Computed values

We ran LDA on Ga3Al3N2As4 in P3m1 and found that its V/N is 18.3 A^3/atom.

We ran PBEsol on Al3BNP3 in Cm (at 6 GPa) and found that its V/N is 14.7 A^3/atom.